Computed values

## MgCu2SiSSe3 (Cm)
PBEsol results
volume: 20.7 Å³/atom

## tetragonal Y2Ag (No. 140)
HSE06 results
remark: without LO-TO splitting
top optical phonon: 128 cm-1

## half-Heusler ZrIrSb, under biaxial strain of -3.6% in the (001) plane, other dimensions fixed
r2SCAN results
energy relative to the unstrained cell: 71.04 meV/atom
mean in-plane stress, positive in tension: -16.22 GPa

## rhombohedral BaCaBiSbO6 (No. 146)
MACE-MPA-0 (machine-learned potential) results
shear modulus (Hill average): 53.04 GPa
Young's modulus (Hill average): 137.5 GPa
highest zone-centre vibration of the computed cell: 656.8 cm⁻¹
energy of mixing from Ca2BiSbO6 and Ba2BiSbO6 in the R-3 structure: 22.85 meV/atom
Poisson's ratio (Hill average): 0.296
longitudinal speed of sound in a polycrystal: 5.318 km/s